Computed values

Task: estimate the r2SCAN+rVV10 result for CH3NH3F (R3m).
Answer: atomic volume 8 Å^3/atom

Task: estimate the r2SCAN meta-GGA result for NbPdPt (Pmmm, No. 47).
Answer: atomic volume 16 Å^3/atom

Q: What does r2SCAN+rVV10 give for Cs3PaSe8 (I-42m)?
A: The atomic volume is 36 Å^3/atom.

Q: What does r2SCAN meta-GGA give for Co3IrGa4 (I4/mmm)?
A: The atomic volume is 12 Å^3/atom.